| Compound | Symmetry | System | Functional | Remark | Result |
|---|---|---|---|---|---|
| GaN | - | B(Ga)–Sc(Ga) pair, charge 0 | r²SCAN | such values missed their lab check, which had only other elements | Ga 2p binding-energy shift from the defect-free crystal in the initial-state approximation (average of 4 atoms 2.7 Å from the defect center) 0.09 eV; Ga 2p binding-energy shift from the defect-free crystal in the initial-state approximation (average of 2 atoms 4.1 Å from the defect center) 0.08 eV; initial-state ΔBE(Ga 2p) vs. defect-free crystal (single atom at r = 4.4 Å from defect center) 0.05 eV |
| zinc-blende GaAs | F-43m | B on Ga's site next to Mg on Ga's site, charge -1 | r²SCAN | such values missed their lab check, which had only other elements; one k-point can split like atoms by about 0.3 eV | initial-state ΔBE(Ga 2p) vs. defect-free crystal (single atom at r = 3.3 Å from defect center) -0.20 eV; initial-state ΔBE(Ga 2p) vs. defect-free crystal (single atom at r = 3.4 Å from defect center) -0.20 eV; initial-state ΔBE(Ga 2p) vs. defect-free crystal (single atom at r = 4.4 Å from defect center) -0.13 eV; Ga 2p binding-energy shift from the defect-free crystal in the initial-state approximation (average of 2 atoms 4.5 Å from the defect center) -0.30 eV; Ga 2p binding-energy shift from the defect-free crystal in the initial-state approximation (average of 3 atoms 5.2 Å from the defect center) -0.09 eV; Ga 2p binding-energy shift from the defect-free crystal in the initial-state approximation (average of 2 atoms 5.3 Å from the defect center) -0.30 eV |